zinkosite (O4SZn) by r2SCAN meta-GGA -> formation energy -1.6 eV/atom; vs experiment: formation enthalpy -978.55 kJ/mol (298 K)
TiCoGe (P-62m) by r2SCAN meta-GGA -> formation energy -0.6 eV/atom
CV4 (I41/amd) by r2SCAN meta-GGA -> formation energy -0.2 eV/atom
ordered Hf0.2Zr0.8N (I4/m) by r2SCAN meta-GGA -> formation energy -1.9 eV/atom
TaRhP (Pnma) by r²SCAN+rVV10 -> formation energy -0.9 eV/atom
cubic perovskite BaNbO3 (Pm-3m) by DFT (PBEsol) -> formation energy -3.0 eV/atom
CrK2O3 (Cmc21) by r2SCAN meta-GGA -> formation energy -2.0 eV/atom
F6OZn4 (P42/nmc) by r2SCAN meta-GGA -> formation energy -2.4 eV/atom
CsHgScTe3 (Cmcm) by r²SCAN+rVV10 -> formation energy -1.1 eV/atom
Cu11KO16P4 (Cm) by r²SCANh -> formation energy -1.4 eV/atom
RaMg2Pt (Cmcm) by r²SCAN+rVV10 -> formation energy -0.5 eV/atom
Ruddlesden-Popper Sr2HfO4 (I4/mmm), no spin by r²SCAN+rVV10 -> formation energy -3.5 eV/atom
Cs7KPd4I24 (I-42m), no spin by HSEsol -> formation energy -0.9 eV/atom
RhSbSc (F-43m) by r2SCAN meta-GGA -> formation energy -1.0 eV/atom
GaHf3N2 (P63/mmc) by r2SCAN meta-GGA -> formation energy -1.5 eV/atom
ClF47Mn24 (P1) by r²SCAN+U -> formation energy -2.9 eV/atom
Ga7BN8 (Cm) by r2SCAN meta-GGA -> formation energy -0.6 eV/atom
BaNd2O5Zn (I4/mcm) by r2SCAN meta-GGA -> formation energy -3.0 eV/atom
Ba8Sr8Ti15SiO48 (I4mm) by r²SCANh -> formation energy -3.4 eV/atom
Al15BiMg24N32 (P1), nonmagnetic calculation by r²SCANh -> formation energy -1.0 eV/atom
BiO48V16Zn15 (P1) by r²SCAN+U -> formation energy -2.1 eV/atom
AlTe (P63/mmc) by optB86b-vdW -> formation energy -0.4 eV/atom
B2Co3Hf (P6/mmm) by r2SCAN meta-GGA -> formation energy -0.5 eV/atom
Ge4Sc2Ti3 (P21/c) by r2SCAN meta-GGA -> formation energy -0.9 eV/atom
RbAgO (I4/mmm) by r2SCAN meta-GGA -> formation energy -0.9 eV/atom
Hg7In32Se24W (P1) by r²SCAN+rVV10 -> formation energy -0.4 eV/atom
DyLiO8W2 (P2/c) by r²SCAN+rVV10 -> formation energy -2.8 eV/atom
O32Sn3Sr24Zr (Pm-3m) by r²SCANh -> formation energy -2.9 eV/atom
Cu8Sn (I4/mmm) by r2SCAN meta-GGA -> formation energy 0.0 eV/atom
ScSiTe3 (P-31m) by r²SCAN+rVV10 -> formation energy -0.8 eV/atom
CoO3Te (Pnma) by r²SCAN+U+rVV10 -> formation energy -1.2 eV/atom
MoO6V3 (C2) by HSE06 hybrid DFT -> formation energy -2.5 eV/atom